DFT results

## SnF4(001), ligand transfer F* + GeCl4 → Cl* + GeFCl3, which hands Cl to a top Sn atom (originally bonded to 6 F), 1.65 nm^2 surface supercell
r2SCAN+rVV10 results
Bader charge of the reacting Sn atom at the transition state: 2.77 e
Bader charge of the reacting F atom at the transition state: -0.73 e
Bader charge of the reacting Ge atom at the transition state: 2.04 e
Bader charge of the reacting Cl atom at the transition state: -0.46 e

## amorphous InGaZnO4 with 6.9 OH per nm², reaction O-H* + Sn(OMe)4 → O-Sn(OMe)3* + MeOH (first ligand exchange), 1.16 nm² cell
r2SCAN+rVV10 results
remark: one patch of a glass that a learned potential made; charges from the smooth valence density
Bader charge of the reacting Sn atom at the transition state: 2.54 e

## clean (110) facet of rutile-structured SnO2, ligand transfer O* + SiF4 → O-SiF3* + F*, which hands F to a top Sn atom (originally bonded to 5 O), 1.29 nm^2 surface supercell
r2SCAN+rVV10 results
remark: sensitive to the slab's thickness
Bader charge of the reacting Sn atom at the transition state: 2.62 e
Bader charge of the reacting O atom at the transition state: -1.42 e
Bader charge of the reacting Si atom at the transition state: 3.39 e
Bader charge of the reacting F atom at the transition state: -0.84 e